{"formula": "Pt₂Be", "sg": "I4/mmm", "xc": "r2SCAN", "density [g/cm^3]": 17.44, "E_coh [eV/atom]": 5.64, "electronic DOS g(E_F) [per eV per atom]": 0.33}
{"formula": "Ta₇Co₄B₇Te₂", "sg": "Cm", "xc": "r²SCAN+rVV10", "density [g/cm^3]": 11.61, "formation energy with respect to competing phases [meV per atom]": 110, "electronic DOS g(E_F) [per eV per atom]": 0.41}
{"formula": "Hf₅CuSb₃", "sg": "P6₃/mcm", "xc": "r2SCAN", "density [g/cm^3]": 12.16, "formation energy with respect to competing phases [meV per atom]": -22, "E_coh [eV/atom]": 5.36, "electronic DOS g(E_F) [per eV per atom]": 0.42}
{"formula": "MnAs", "sg": "P4/nmm", "xc": "r2SCAN", "density [g/cm^3]": 4.95, "formation energy with respect to competing phases [meV per atom]": 269, "E_coh [eV/atom]": 3.23, "electronic DOS g(E_F) [per eV per atom]": 0.19, "experiment": "MnAs (phase not stated): density = 6.18 g/cm³ (hexagonal)"}
{"formula": "LiPb₂O₂Br", "sg": "Pmmn", "xc": "r2SCAN", "density [g/cm^3]": 6.60, "formation energy with respect to competing phases [meV per atom]": 7, "E_coh [eV/atom]": 3.80}
{"formula": "Cs₂Li₂Pb₅", "sg": "Amm2", "xc": "r2SCAN", "density [g/cm^3]": 5.97, "E_coh [eV/atom]": 2.25, "electronic DOS g(E_F) [per eV per atom]": 0.039}
{"formula": "CeMgGa", "sg": "P6̄2m", "xc": "r2SCAN", "density [g/cm^3]": 5.24, "formation energy with respect to competing phases [meV per atom]": -50, "E_coh [eV/atom]": 3.33, "electronic DOS g(E_F) [per eV per atom]": 0.14}
{"formula": "PdCrCl6", "sg": "R3", "xc": "r²SCAN+U", "density [g/cm^3]": 3.20, "formation energy with respect to competing phases [meV per atom]": 15}
{"formula": "NbReSe₄", "sg": "Cm", "xc": "r²SCAN+rVV10", "density [g/cm^3]": 7.67, "formation energy with respect to competing phases [meV per atom]": 72, "E_coh [eV/atom]": 4.93, "electronic DOS g(E_F) [per eV per atom]": 0.26}
{"formula": "YBiO₄", "sg": "P2/c", "xc": "r2SCAN", "density [g/cm^3]": 7.62, "formation energy with respect to competing phases [meV per atom]": -8, "E_coh [eV/atom]": 5.17}
{"formula": "Be₃SiO₅", "sg": "P2₁", "xc": "r2SCAN", "density [g/cm^3]": 2.93, "formation energy with respect to competing phases [meV per atom]": 110, "E_coh [eV/atom]": 6.26}
{"formula": "Gd2MgAl2", "sg": "P4/mbm", "xc": "r2SCAN", "density [g/cm^3]": 5.19, "formation energy with respect to competing phases [meV per atom]": 50, "E_coh [eV/atom]": 3.73, "electronic DOS g(E_F) [per eV per atom]": 0.58}
{"formula": "BaTeO₂F₂", "sg": "P3₁21", "xc": "PBE", "density [g/cm^3]": 4.85, "formation energy with respect to competing phases [meV per atom]": 169, "E_coh [eV/atom]": 4.42}
{"formula": "calcium carbonate", "sg": "P2₁/m", "xc": "r2SCAN", "density [g/cm^3]": 2.87, "formation energy with respect to competing phases [meV per atom]": 19, "E_coh [eV/atom]": 6.06, "experiment": "CaCO3 (R-3c): cohesive energy = 2849.3 kJ/mol (298.15 K, enthalpy of atomisation at 298 K); CaCO3 (calcite, R-3c): density = 2.71 g/cm³ (at STP)"}
{"formula": "YHfTaO₆", "sg": "P1̄", "xc": "r2SCAN", "density [g/cm^3]": 8.46, "E_coh [eV/atom]": 7.54}
{"formula": "Li₂CaC₃", "sg": "I4/mmm", "xc": "r²SCAN+rVV10", "density [g/cm^3]": 2.20, "E_coh [eV/atom]": 4.97}
{"formula": "GdPdP", "sg": "P6₃/mmc", "xc": "r2SCAN", "density [g/cm^3]": 8.49, "formation energy with respect to competing phases [meV per atom]": -39, "E_coh [eV/atom]": 5.19, "electronic DOS g(E_F) [per eV per atom]": 0.28}
{"formula": "NH₂BrO₄", "sg": "P1", "xc": "r²SCAN+D4", "density [g/cm^3]": 2.48, "formation energy with respect to competing phases [meV per atom]": 60}
{"formula": "LiTa₃H₈", "sg": "Pm3̄m", "xc": "r2SCAN", "density [g/cm^3]": 10.38, "E_coh [eV/atom]": 3.85, "electronic DOS g(E_F) [per eV per atom]": 0.48}
{"formula": "Y2Co3Zn14", "sg": "R-3m", "xc": "r2SCAN", "density [g/cm^3]": 7.47, "formation energy with respect to competing phases [meV per atom]": 13, "E_coh [eV/atom]": 2.51, "electronic DOS g(E_F) [per eV per atom]": 0.42}
{"formula": "CuSeS", "sg": "P213", "xc": "r²SCAN+rVV10", "density [g/cm^3]": 5.56, "formation energy with respect to competing phases [meV per atom]": 28, "E_coh [eV/atom]": 3.46, "electronic DOS g(E_F) [per eV per atom]": 0.53}
{"formula": "Mg₂Ag", "sg": "Pnma", "xc": "PBE", "density [g/cm^3]": 4.34, "E_coh [eV/atom]": 2.02, "electronic DOS g(E_F) [per eV per atom]": 0.33}
{"formula": "TlCaF₅", "sg": "P4/nbm", "xc": "r2SCAN", "density [g/cm^3]": 6.68, "E_coh [eV/atom]": 4.14}
{"formula": "Pt₂CuAl", "sg": "P4/mmm", "xc": "r2SCAN", "density [g/cm^3]": 14.51, "formation energy with respect to competing phases [meV per atom]": 11, "E_coh [eV/atom]": 5.46, "electronic DOS g(E_F) [per eV per atom]": 0.18}